Compound; System; Theory; Shortest distance from the molecule's C to the surface's Ru [Å]; z-position of the precursor Ru relative to the top heavy atom of the undisturbed layer [Å]; net Bader charge of the adsorbed molecule [e]
bare (0001) face of ruthenium; "tricarbonyl(trimethylenemethane)ruthenium adsorbed on a full inhibitor layer of (dimethylamino)dimethyl(3,3,3-trifluoropropyl)silane (bound by SiMe2(C2H4CF3)(NMe2) → SiC7H15NF3* + ½ H2; 1.9 per nm²), less one molecule per cell,, 1.57 nm² cell"; r²SCAN+rVV10; 2.26; -1.3; -0.22